When a Zn atom (bonded to 4 O; 3.15 Å from the defect) at an O vacancy holding one H (charge -1; as H on metal; the missing O was bonded to 1 In and 2 Zn; nearest metals Zn at 1.8 Å, In at 2.1 Å, Zn at 2.8 Å, Zn at 2.8 Å and Zn at 3.0 Å) in a-InGaZnO (In:Ga:Zn = 1:3:6) is calculated with HSE06 on r2SCAN geometries (remark: such values missed their lab check; a learned potential made the glass; it may ionize in a larger cell; metals trap two of the electrons, and in HSE06 such forms are almost never as stable as charge +1), the quadrupole coupling C_Q of ⁶⁷Zn is 22.5 MHz.
We ran r2SCAN meta-GGA on a Zn atom (bonded to 4 O at 1.89 to 2.05 Å) in a-InGaZnO (In:Ga:Zn = 4:2:3) (defect-free, quenched sample 3) (remark: such values missed their lab check; a learned potential made the glass) and found that its quadrupole coupling C_Q of ⁶⁷Zn is -19.6 MHz and its field-gradient asymmetry η is 0.40.
When a Zn atom (bonded to 3 O; to 4 O without the defect; 2.49 Å from the defect) at an O vacancy holding one H (charge +1; as H on metal; the missing O was bonded to 2 In and 1 Zn; nearest metals In at 2.1 Å, Zn at 2.5 Å, In at 2.6 Å, Zn at 2.9 Å and Zn at 3.7 Å) in low-density non-crystalline InGaZnO4 (mass density 4.75 g/cm³) is calculated with LAK on r2SCAN geometries (remark: such values missed their lab check; a learned potential made the glass), the quadrupole coupling C_Q of ⁶⁷Zn is 58.6 MHz.
When a Zn atom (bonded to 5 O; to 4 O without the defect; 3.78 Å from the defect) at interstitial H (charge -1; as a hydroxyl; nearest metals Ga at 2.4 Å, Zn at 2.5 Å, Zn at 2.5 Å, Ga at 2.8 Å and In at 3.0 Å) in amorphous In-Ga-Zn oxide (In:Ga:Zn = 1:4:1) is calculated with HSE06 on r2SCAN geometries (remark: such values missed their lab check; a learned potential made the glass; it may ionize in a larger cell; metals trap two of the electrons, and in HSE06 such forms are almost never as stable as charge +1), the quadrupole coupling C_Q of ⁶⁷Zn is -18.0 MHz.
We ran HSE06 on r2SCAN geometries on a Zn atom (bonded to 4 O at 1.91 to 2.18 Å) in Ga-Zn-O in the amorphous phase (Ga:Zn at. ratio 1:2) (defect-free, quenched sample 1) (remark: such values missed their lab check; a learned potential made the glass) and found that its quadrupole coupling C_Q of ⁶⁷Zn is 26.0 MHz.
When a Zn atom (bonded to 4 O; 2.64 Å from the defect) at interstitial H (charge +1; as a hydroxyl; nearest metals Zn at 2.3 Å, Zn at 2.4 Å, Zn at 2.4 Å, In at 2.5 Å and Zn at 2.6 Å) in a-InGaZnO (In:Ga:Zn = 1:1:4) is calculated with r2SCAN meta-GGA (remark: such values missed their lab check; a learned potential made the glass; includes a lasting rearrangement of the glass), the quadrupole coupling C_Q of ⁶⁷Zn is 27.2 MHz and the field-gradient asymmetry η is 0.72.
When a Zn atom (bonded to 4 O; 2.28 Å from the defect) at interstitial H (charge -1; as a hydroxyl; nearest metals Zn at 2.3 Å, Zn at 2.4 Å, Zn at 2.5 Å, Zn at 2.7 Å and Zn at 2.9 Å) in In-Zn-O in the amorphous phase (In:Zn at. ratio 1:3) is calculated with HSE06 on r2SCAN geometries (remark: such values missed their lab check; a learned potential made the glass; it may ionize in a larger cell; metals trap two of the electrons, and in HSE06 such forms are almost never as stable as charge +1; includes a lasting rearrangement of the glass), the quadrupole coupling C_Q of ⁶⁷Zn is -17.7 MHz.
When a Zn atom (bonded to 4 O; 3.93 Å from the defect) at interstitial H (charge -1; as H on metal; nearest metals Zn at 1.5 Å, Zn at 1.9 Å, Zn at 2.3 Å, In at 2.7 Å and Zn at 3.3 Å) in a-InGaZnO (In:Ga:Zn = 2:1:2) is calculated with r2SCAN meta-GGA (remark: such values missed their lab check; a learned potential made the glass; usually not the lowest form at this charge; includes a lasting rearrangement of the glass), the quadrupole coupling C_Q of ⁶⁷Zn is -10.7 MHz and the field-gradient asymmetry η is 0.64.
We ran HSE06 on r2SCAN geometries on a Zn atom (bonded to 5 O at 1.98 to 2.26 Å) in a-InGaZnO (In:Ga:Zn = 2:1:1) (defect-free, quenched sample 4) (remark: such values missed their lab check; a learned potential made the glass) and found that its quadrupole coupling C_Q of ⁶⁷Zn is -14.1 MHz.
When a Zn atom (bonded to 4 O at 2.01 to 2.15 Å) in Ga-Zn-O in the amorphous phase (Ga:Zn at. ratio 5:1) (defect-free, quenched sample 1) is calculated with r2SCAN with semicore states (remark: such values missed their lab check; a learned potential made the glass; the sign means little, as η is near 1), the quadrupole coupling C_Q of ⁶⁷Zn is -17.7 MHz.
When a Zn atom (with a share of the trapped electrons; neighbours O at 1.97, 1.97 and 2.17 Å; nearest metal Zn at 2.53 Å; 2.25 Å from the defect) at an O vacancy (charge 0; the missing O was bonded to 4 Zn; nearest metals Zn at 1.5 Å, Zn at 1.6 Å, Zn at 2.3 Å, Zn at 2.4 Å and Zn at 3.6 Å) in amorphous Ga-Zn oxide (Ga:Zn = 1:5) is calculated with LAK on r2SCAN geometries (remark: such values missed their lab check; a learned potential made the glass), the quadrupole coupling C_Q of ⁶⁷Zn is 17.2 MHz and the field-gradient asymmetry η is 0.75.
We ran HSE06 on r2SCAN geometries on a Zn atom (bonded to 4 O; to 5 O without the defect; 3.53 Å from the defect) at interstitial H (charge -1; as a hydroxyl; nearest metals In at 2.6 Å, Zn at 2.6 Å, In at 2.7 Å, Zn at 2.7 Å and In at 2.8 Å) in amorphous In-Ga-Zn oxide (In:Ga:Zn = 5:1:6) (remark: such values missed their lab check; a learned potential made the glass; the structure isn't a minimum in HSE06; it may ionize in a larger cell; metals trap two of the electrons, and in HSE06 such forms are almost never as stable as charge +1) and found that its quadrupole coupling C_Q of ⁶⁷Zn is -22.1 MHz.
When a Zn atom (bonded to 4 O at 1.86 to 2.32 Å) in a-InGaZnO (In:Ga:Zn = 5:1:3) (defect-free, quenched sample 1) is calculated with r2SCAN with semicore states (remark: such values missed their lab check; a learned potential made the glass; the sign means little, as η is near 1), the quadrupole coupling C_Q of ⁶⁷Zn is 44.5 MHz.
When a Zn atom (bonded to 4 O; 3.84 Å from the defect) at interstitial H (charge +1; as a hydroxyl; nearest metals Zn at 2.4 Å, Zn at 2.5 Å, Zn at 2.5 Å, Zn at 2.6 Å and Zn at 2.7 Å) in amorphous In-Zn oxide (In:Zn = 1:5) is calculated with r2SCAN meta-GGA (remark: such values missed their lab check; a learned potential made the glass; includes a lasting rearrangement of the glass), the quadrupole coupling C_Q of ⁶⁷Zn is -15.7 MHz and the field-gradient asymmetry η is 0.73.
When a Zn atom (bonded to 5 O; 3.16 Å from the defect) at an O vacancy holding two H (charge +2; as one H on metal and a hydroxyl; the missing O was bonded to 2 In and 2 Zn; nearest metals Zn at 1.9 Å, In at 2.0 Å, In at 2.3 Å, Zn at 3.0 Å and Zn at 3.5 Å) in In-Zn-O in the amorphous phase (In:Zn at. ratio 1:2) is calculated with HSE06 on r2SCAN geometries (remark: such values missed their lab check; a learned potential made the glass), the quadrupole coupling C_Q of ⁶⁷Zn is -15.3 MHz.
When a Zn atom (bonded to 4 O; 3.64 Å from the defect) at interstitial H (charge -1; as H on metal; nearest metals In at 1.7 Å, Ga at 1.9 Å, Zn at 2.9 Å, Ga at 3.0 Å and Ga at 3.2 Å) in a-InGaZnO (In:Ga:Zn = 3:1:2) is calculated with r2SCAN meta-GGA (remark: such values missed their lab check; a learned potential made the glass; usually not the lowest form at this charge), the quadrupole coupling C_Q of ⁶⁷Zn is 16.9 MHz and the field-gradient asymmetry η is 0.71.
We ran LAK on r2SCAN geometries on a Zn atom (bonded to 5 O at 2.03 to 2.26 Å) in Ga-Zn-O in the amorphous phase (Ga:Zn at. ratio 2:1) (defect-free, quenched sample 2) (remark: such values missed their lab check; a learned potential made the glass) and found that its quadrupole coupling C_Q of ⁶⁷Zn is 14.5 MHz.
We ran HSE06 on r2SCAN geometries on a Zn atom (bonded to 4 O; 3.71 Å from the defect) at an O vacancy holding one H (charge +1; as H on metal; the missing O was bonded to 1 Ga and 2 Zn; nearest metals Zn at 1.7 Å, Zn at 1.8 Å, Ga at 2.6 Å, Zn at 3.1 Å and Ga at 3.2 Å) in a-InGaZnO (In:Ga:Zn = 1:1:2) (remark: such values missed their lab check; a learned potential made the glass) and found that its quadrupole coupling C_Q of ⁶⁷Zn is 29.2 MHz.
When a Zn atom (bonded to 4 O; 3.27 Å from the defect) at an O vacancy holding one H (charge +1; as H on metal; the missing O was bonded to 1 In and 2 Ga; nearest metals Ga at 2.0 Å, In at 2.0 Å, Ga at 2.4 Å, Ga at 3.5 Å and Zn at 3.5 Å) in a-InGaZnO (In:Ga:Zn = 2:3:1) is calculated with r2SCAN meta-GGA (remark: such values missed their lab check; a learned potential made the glass), the quadrupole coupling C_Q of ⁶⁷Zn is 15.3 MHz and the field-gradient asymmetry η is 0.37.
When a Zn atom (bonded to 3 O; to 4 O without the defect; 2.56 Å from the defect) at an O vacancy holding one H (charge +1; as H on metal; the missing O was bonded to 2 In and 2 Zn; nearest metals In at 2.1 Å, Zn at 2.2 Å, Zn at 2.6 Å, In at 2.6 Å and Zn at 3.3 Å) in In-Zn-O in the amorphous phase (In:Zn at. ratio 2:1) is calculated with LAK on r2SCAN geometries (remark: such values missed their lab check; a learned potential made the glass), the quadrupole coupling C_Q of ⁶⁷Zn is 54.6 MHz.
When a Zn atom (bonded to 4 O; 2.49 Å from the defect) at interstitial H (charge -1; as H on metal; nearest metals In at 1.9 Å, In at 2.0 Å, Zn at 2.5 Å, Ga at 2.7 Å and Zn at 3.1 Å) in amorphous In-Ga-Zn oxide (In:Ga:Zn = 2:2:1) is calculated with LAK on r2SCAN geometries (remark: such values missed their lab check; a learned potential made the glass; usually not the lowest form at this charge; includes a lasting rearrangement of the glass), the quadrupole coupling C_Q of ⁶⁷Zn is -25.3 MHz.
When a Zn atom (with a share of the trapped electrons; neighbours O at 1.97, 2.02 and 2.22 Å; nearest metal Ga at 2.44 Å; 2.02 Å from the defect) at an O vacancy holding one H (charge -1; as H on metal; the missing O was bonded to 3 Ga; nearest metals Ga at 1.4 Å, Zn at 2.0 Å, Ga at 2.3 Å, Zn at 3.0 Å and Ga at 3.2 Å) in a-InGaZnO (In:Ga:Zn = 1:2:1) is calculated with HSE06 on r2SCAN geometries (remark: such values missed their lab check; a learned potential made the glass; metals trap two of the electrons, and in HSE06 such forms are almost never as stable as charge +1; the sign means little, as η is near 1), the quadrupole coupling C_Q of ⁶⁷Zn is -29.5 MHz and the field-gradient asymmetry η is 0.88.
We ran HSE06 on r2SCAN geometries on a Zn atom (neighbours O at 1.97, 2.01 and 2.11 Å; H at 1.66 Å; nearest metal Zn at 2.64 Å; 1.66 Å from the defect) at interstitial H (charge -1; as H on metal; nearest metals Zn at 1.7 Å, Zn at 1.9 Å, Zn at 2.3 Å, Zn at 2.8 Å and Zn at 3.0 Å) in Ga-Zn-O in the amorphous phase (Ga:Zn at. ratio 1:1) (remark: such values missed their lab check; a learned potential made the glass; usually not the lowest form at this charge; includes a lasting rearrangement of the glass) and found that its quadrupole coupling C_Q of ⁶⁷Zn is 33.9 MHz and its field-gradient asymmetry η is 0.58.
When a Zn atom (bonded to 4 O at 1.91 to 2.02 Å) in amorphous In-Ga-Zn oxide (In:Ga:Zn = 2:1:3) (defect-free, quenched sample 2) is calculated with r2SCAN meta-GGA (remark: such values missed their lab check; a learned potential made the glass; the sign means little, as η is near 1), the quadrupole coupling C_Q of ⁶⁷Zn is -12.7 MHz and the field-gradient asymmetry η is 1.